Computed values

crystal	case	theory	remark	result
extra Si atom adsorbed on the terminating Si layer of MnP-type PdSi(001)	lowest-energy termination, no surface reconstruction	PBEsol + transition-state theory with r2SCAN vibrations	the same calculation in r2SCAN missed its lab check on pure metals' adatoms; a lower path may exist; a lower form of the defect may exist; may depend on the cell's size; this ideal face wouldn't be stable in equilibrium; an unusually large prefactor, for which the harmonic approximation is untested	log10[D_d (cm²/s)] across [010] at T = 300 °C -11.2
tungsten adatom on the silicon/tungsten-terminated (103) face of WSi2 (C11b)	unreconstructed surface	PBEsol + transition-state theory with r2SCAN vibrations	the same calculation in r2SCAN missed its lab check on pure metals' adatoms; its lowest form is W on Si's site plus Si adatom; a lower path may exist; may not be converged with the cell's size; this ideal face wouldn't be stable in equilibrium	log10[D_d (cm²/s)] across [010] at T = 300 °C -16.5; log₁₀ δD (surface mass transport, cm³/s, 100 °C, across [010], stoichiometric) -56.0; log₁₀ δD (surface mass transport, cm³/s, 300 °C, across [010], stoichiometric) -39.3; log₁₀ δD (surface mass transport, cm³/s, 400 °C, across [010], stoichiometric) -34.6